When tetragonal GaInZnTe4 (I-4, no. 82) is calculated with LDA (remark: doubtful: it includes the strain energy of another functional's geometry), the energy of mixing from ZnIn2Te4 and ZnGa2Te4 in the I-4 structure is 1.396 meV/atom.